DFT results

La$_2$SSe$_2$ (P$\bar{6}$m2), under biaxial strain of +1.2% in the (10$\bar{1}$0) plane | r²SCAN | volume 35 Å³/atom
marcasite-type RuAs2 (Pnnm), -0.75% uniaxial strain along [010] | SevenNet-l3i5 (machine-learned potential) (remark: without LO-TO splitting) | highest optical phonon frequency at Γ 293 cm⁻¹
WMo (Cmme) | GGA-PBEsol | near-Fermi-level density of states (DOS, window half-width ≈ 0.2 eV) 0.554 states/eV per atom | avg. Fermi velocity v$_F$ 7.214 10⁵ m/s
Ru$_3$O (P$\bar{3}$1c) | PET-OMAD-S (machine-learned potential) | wavenumber of the lowest-lying optical phonon at the Brillouin zone centre (negative if imaginary) 51.77 cm⁻¹